DFT results

Q: What does PET-OMat-S (machine-learned potential) give for YTi2Al4 (space group I4/mmm)?
A: The lowest optical phonon at the zone centre (negative if imaginary) is 128.2 cm⁻¹.

Q: What does HSE give for ordered AlP0.4As0.2Sb0.4 (space group #44)?
A: The volume is 24 Å³/atom.

Q: What does r2SCAN+SOC give for a substitutional lithium impurity at the aluminum site (Li_Al) in Pt3Al (space group #140) (Li doping level: 12.5%)?
A: The density of states within about 0.4 eV of the Fermi level is 0.600 states/eV per atom.

Task: estimate the r²SCAN result for Ag3In (001) (space group #59) (t_film = 15.3 Å).
Answer: mean distance to the nearest neighbour 2.904 Å, distance between the film's outermost nuclei 13.53 Å and shortest distance between two atoms 2.877 Å

Task: estimate the mBEEF result for CaNiSb2 (100) (space group #129) (t_film = 10.8 Å).
Answer: work function 4.3 eV

Q: What does HSE give for a substitutional copper impurity at the rhodium site (Cu_Rh) in SrRhNiGa2 (space group #119) (site fraction 1/5)?
A: The substitution energy is 1.8 eV.

Task: estimate the HSEsol result for K3F2Br (space group #71).
Answer: calculated smallest direct gap 5.743 eV

Task: estimate the GGA-PBEsol result for In2AlAs3 (10-10) (space group #164) (t_film = 6.8 Å).
Answer: mean distance to the nearest neighbour 2.635 Å, distance between the film's outermost nuclei 7.076 Å and shortest distance between two atoms 2.520 Å

Task: estimate the LDA+SOC result for a (010)-oriented slab of BeZnSe2 (film thickness ~8 Å, {110}-oriented with respect to the parent cubic axes, Te in place of the outermost Se).
Answer: ionization energy 4.8 eV

Q: What does HSE give for LuLi4Ag (space group #191)?
A: The density of states within about 0.4 eV of the Fermi level is 0.472 states/eV per atom.

Task: estimate the DFT-LDA result for a neutral molybdenum-on-tellurium antisite (Mo_Te) (site 1 of 3) in ordered MoS1.25Te0.75 (space group #6) (24-atom supercell).
Answer: calculated gap between filled and empty levels 0.000 eV

Task: estimate the GGA-PBEsol result for a nanosheet of Li2PdI6.
Answer: calculated widest gap near the Fermi level 0.763 eV and calculated gap between filled and empty levels 0.763 eV

Q: What does r²SCAN give for PbTe3 (space group #129)?
A: The density of states within about 0.2 eV of the Fermi level is 0.467 states/eV per atom.

Task: estimate the RS-DDH result for Mg2NiO4 (space group #74).
Answer: calculated widest gap near the Fermi level 2.254 eV and calculated gap between filled and empty levels 2.254 eV

Task: estimate the r²SCAN result for Sr2MgH6 (space group #164).
Answer: energy of formation -0.5 eV/atom

Task: estimate the GGA-PBEsol result for Ti4CrC2N3 (space group R3m).
Answer: density of states within about 0.4 eV of the Fermi level 0.322 states/eV per atom, spin polarisation near the Fermi level 1.57 % and largest spin moment on one atom 1.978 μB

Task: estimate the vdW-DF-cx result for Sc3Ir2Ga4 (110) (space group #12) (t_film = 7.8 Å) (remark: doubtful: it includes the strain energy of another functional's geometry).
Answer: surface energy 1.9 J/m2

Task: estimate the HSE result for a substitutional arsenic impurity at the oxygen site (As_O) (site 8 of 9) in Magnéli phase Ti5O9 (site fraction 1/18) (remark: doubtful: the cell isn't fully relaxed).
Answer: density of states within about 0.4 eV of the Fermi level 0.004 states/eV per atom, net spin moment of the cell 3 μB and largest spin moment on one atom 0.713 μB

Q: What does GGA-PBEsol give for TiNb2CN2 (110) (space group #139) (t_film = 8.7 Å)?
A: The surface energy is 1.6 J/m2.

Q: What does GGA-PBEsol give for a (10-10) film of Sr2LaAg6 (about 14 Å thick ({11-20} on the underlying hexagonal axes))?
A: The lattice constant a is 3.836 Å, the lattice constant b is 8.199 Å, the mean distance to the nearest neighbour is 2.896 Å and the height between the outermost atoms is 11.78 Å.

Task: estimate the vdW-DF-cx result for a neutral I interstitial in Ca2AgO6I (space group R3) (30-atom cell) (remark: doubtful).
Answer: calculated widest gap near the Fermi level 0.402 eV

Task: estimate the GGA-PBEsol result for a neutral Si vacancy (site 4 of 5) in SiSn (space group Imm2) (30-atom cell).
Answer: calculated gap between filled and empty levels 0.000 eV

Task: estimate the PET-MAD-S 1.6 (machine-learned potential) result for Ti8In (space group I4/mmm).
Answer: elastic constant C44 77.45 GPa, Poisson's ratio (Hill average) 0.298, longitudinal speed of sound in a polycrystal 5.606 km/s, transverse speed of sound in a polycrystal 3.005 km/s and elastic Debye temperature 383.0 K

Task: estimate the rVV10 result for a sheet of WReS4 (space group Pmmn) (1 layer).
Answer: density of states within about 0.2 eV of the Fermi level 0.528 states/eV per atom

Q: What does GGA-PBEsol give for SrAg2TeS (space group #63)?
A: The energy of formation is -0.7 eV/atom.

Task: estimate the GGA-PBEsol result for the (110) surface of CuZnAs (space group F-43m) (10.1 Å film).
Answer: work function 4.7 eV

Q: What does optB88-vdW give for La4PtNiPd2 (space group #25) (remark: doubtful: it includes the strain energy of another functional's geometry)?
A: The energy of mixing from La4PtPd3 and La4PtNi3 in the Pmm2 structure is 5.750 meV/atom.

Task: estimate the r2SCAN+rVV10 result for Pt4Ag (space group I4/m).
Answer: volume 15 Å³/atom

Task: estimate the r2SCAN+rVV10 result for Cl substituting for S (1-fold site) in PbN2S2 (space group P212121) (1 in 16).
Answer: substitution energy 1.0 eV

Q: What does r2SCAN+rVV10 give for Hf4Pt16AlNi11 (space group #8)?
A: The density of states within about 0.4 eV of the Fermi level is 0.699 states/eV per atom, the spin polarisation near the Fermi level is -40.29 % and the largest spin moment on one atom is 0.986 μB.

Task: estimate the r2SCAN+D3(BJ)-ATM+SOC result for a substitutional germanium impurity at the silicon site (Ge_Si) in Ta5B2Si (space group #69) (site fraction 1/4).
Answer: substitution energy 0.6 eV

Q: What does HSE06+D3 give for a nanosheet of MgSn3O4 (space group #12) (thickness of 2 layers)?
A: The calculated smallest direct gap is 2.307 eV.